Simulation summary

Within TASK, an oxygen vacancy near the a-SiO$_2$/β-Ga$_2$O$_3$(-201) interface (3.7 Å from interface 1 on the β-Ga$_2$O$_3$ side, 3-fold Ga-coordinated site) (remark: one site in one model; a nearby site is lower; a lower state of another sort isn't counted; not converged with the cell's size; the same calculation in HSE06 missed its lab check) is found to have a U_eff (q = +1) of -0.80 eV.

a single arsenic vacancy near the interface of fully strained In$_{0.5}$Al$_{0.5}$As on (001)-oriented In$_{0.5}$Ga$_{0.5}$As (d$_{int}$ = 2.2 Å in In$_{0.5}$Al$_{0.5}$As (interface #1), 1NN shell: 2 Al, 2 In) was studied in r²SCAN (remark: one site in one model; the same calculation in HSE06 missed its lab check), where its U_eff (q = 0) equals -0.10 eV.

Ga vacancy (V_Ga) near the heterojunction of pseudomorphic Al$_{0.5}$Ga$_{0.5}$N with GaN(0001) (3.5 Å into Al$_{0.5}$Ga$_{0.5}$N from interface 2, N-face GaN (000-1) / Al$_{0.5}$Ga$_{0.5}$N, 4-fold N coordination) was studied in TASK (remark: one site in one model; the defect moves or rebonds away from this site; the same calculation in HSE06 missed its lab check), where its U_eff (q = +3) equals 0.98 eV.

indium on the arsenic site near the HfO$_2$/indium-terminated InAs(001) interface (5.0 Å into the InAs from interface 2, the lower cation-terminated (001) face of InAs against HfO2, at a site bonded to 4 In) was studied in TASK (remark: one site in one model; includes a wider rearrangement of the stack; the same calculation in HSE06 missed its lab check), where its U_eff (q = +2) equals 0.21 eV.

interstitial N near the interface of SiO2 on Si3N4 (1.2 Å into the amorphous SiO2 from interface 1, bonded to 1 N at charge +3, bonded to 3 Si at charge -3) was studied in r²SCAN (remark: one site in one model; its rebonding leaves an atom further out short of a bond; the defect moves or rebonds away from this site; not converged with the cell's size; its depth differs with its charge; the same calculation in HSE06 missed its lab check), where its U_eff (q = +1) equals 0.26 eV.

a missing germanium atom near the interface of pseudomorphic Si$_{0.5}$Ge$_{0.5}$ on Si(001) (d$_{int}$ = 7.7 Å in Si$_{0.5}$Ge$_{0.5}$ (interface #1), 1NN shell: 3 Ge, 1 Si) was studied in r²SCAN (remark: one site in one model; a nearby site is lower; a lower state of another sort isn't counted; the same calculation in HSE06 missed its lab check), where its U_eff (q = +1) equals 0.05 eV and its U_eff (q = 0) equals 0.51 eV.

Within r²SCAN, interstitial O in amorphous InGaZnO4 (cooled at 270 K/ps) (at a site where it rests at charge 0 as a peroxide ion, with O bonded to Zn at 2.01 Å, Zn at 2.05 Å, In at 2.34 Å, and O bonded to Zn at 2.06 Å, Ga at 2.14 Å) (remark: a learned potential made the glass; not checked against measurements, and a related check on crystals missed; a single hole may be bound too weakly; one site in one model; includes a lasting rearrangement of the glass; a lower form of another sort isn't counted) is found to have an effective correlation energy U of -0.74 eV.

Within TASK, Hf on In's site near the interface of amorphous HfO2 on amorphous In2O3 (3.0 Å into the amorphous In2O3 from interface 1, at a site bonded to 6 O) (remark: one site in one model; includes a wider rearrangement of the stack; involves a charge at which the stack's own anions bond to each other; not converged with the cell's size) is found to have a U_eff (q = +2) of -1.36 eV.